formula	symmetry	case	theory	remark	result
Hf2MoNi	P4/mmm	-	DFT (LDA)	doubtful: differences from other cells or methods may come from unequal k-meshes, smearings or other settings; without LO-TO splitting	maximum zone-center phonon frequency (no LO-TO splitting) 205 cm⁻¹
L10 NbIr	-	-	HSE12s	-	N(E) within ~0.2 eV of E_F 0.691 states/eV per atom; mean Fermi velocity ⟨v_F⟩ 7.101 10⁵ m/s
Co1 Mn2 Sn1	F-43m	+2% (111) biaxial strain	AM05	-	N(E) within ~0.2 eV of E_F 1.214 states/eV per atom; mean Fermi velocity ⟨v_F⟩ 2.226 10⁵ m/s
Hf1 S2 Se4 Te2 Zr3	Cm	-	r2SCAN+D3(BJ)	-	ρ 5.647 g/cm^3; mean nearest-neighbour distance 2.645 Å; unit cell dimension a 12.82 Å; lattice parameter b 7.599 Å; c-axis lattice parameter 9.107 Å; angle between the a and c axes of the conventional cell 133.9 degrees
Bi1 In1 Te2	R3m	-	DFT (r2SCAN)	-	K_0 21 GPa
Mg5 Y1	P2/m	-	PBEsol+SOC	-	N(E) within ~0.4 eV of E_F 0.622 states/eV per atom
MgCd2SeTe2	Cm	at 4 GPa	DFT (PBEsol)	-	calculated VBM–CBM gap 1.21 eV
Al4 In1 P4 Sb1	R3m	+3% strain applied along the [11-20] axis	DFT (r2SCAN)	-	softest optical mode frequency at q = 0 (negative if unstable) 42.62 cm⁻¹
In2Al3N5	R3m	+2% biaxial strain in the (0001) plane, other dimensions held	DFT (PBEsol)	-	strain energy E_s 11.80 meV/atom; average in-plane stress (tensile positive) 7.315 GPa
Fr2 I6 K1 Y1	Fm-3m	-	hybrid DFT (HSE06)	-	calculated E_g^dir 4.358 eV
Mo1 Ru1 Si1	I4mm	-	AM05	-	enthalpy of formation -0.47 eV atom⁻¹
N1 Sc2 Ti1	Immm	-	DFT (r2SCAN)	-	enthalpy of formation -1.06 eV atom⁻¹
Al4 As1 P2 Sb1	Pmm2	under 1.5 GPa pressure	DFT (PBEsol)	-	softest optical mode frequency at q = 0 (negative if unstable) 64.67 cm⁻¹; mean phonon thermal conductivity κ_ph at a temperature of 300 K 27.55 W m-1 K-1; average κ_L at 300 K (isotopically pure) 27.91 W m-1 K-1
Ag1 Au1 Ba4 Mg2 Sn4	Imm2	-	hybrid DFT (HSE06)	-	N(E) within ~0.4 eV of E_F 0.666 states/eV per atom
S2 Sn5 Te3	Cm	-2% (001) biaxial strain	SevenNet-0 (machine-learned potential)	doubtful: it relaxed to a cell whose proportions differ from the given one's by over 8%; without LO-TO splitting	maximum zone-center phonon frequency (no LO-TO splitting) 179 cm⁻¹
Cs2Pd2PtSe4	Fmmm	+1.5% biaxial strain in the (010) plane, other dimensions held	DFT (r2SCAN)	without LO-TO splitting	maximum zone-center phonon frequency (no LO-TO splitting) 233 cm⁻¹
Au2 Ga2 S3 Se1	C2	-	GAM	-	K_0 23 GPa
HfZrZnIn	I4/mmm	at 5 GPa	rMS-RPBEl	-	V/N 18.9 Å3/atom
Ca1 O4 Sr3	Pm-3m	-	hybrid DFT (HSE06)	-	unit cell dimension a 5.077 Å; ρ 4.656 g/cm^3; mean nearest-neighbour distance 2.539 Å; mean interatomic distance between oxygen and its 6 nearest neighbouring atoms 2.539 Å
Au1 Mg1 Zn2	I4/mmm	lattice parameters set to MgPdZn2 values	DFT (r2SCAN)	-	softest optical mode frequency at q = 0 (negative if unstable) 109.8 cm⁻¹
MgCuAl	P-62m	-	optB86b-vdW	-	N(E) within ~0.2 eV of E_F 0.367 states/eV per atom
Cs2 Na1 O9 Ta3	P-3m1	-	DFT (PBEsol)	without LO-TO splitting	maximum zone-center phonon frequency (no LO-TO splitting) 829 cm⁻¹
Cd5 S1 Se3 Te1	R3m	-	hybrid DFT (HSE06)	-	calculated E_g^dir 0.799 eV
S1 Se1 Te2 Zr2	P3m1	-	rVV10	-	N(E) within ~0.2 eV of E_F 0.239 states/eV per atom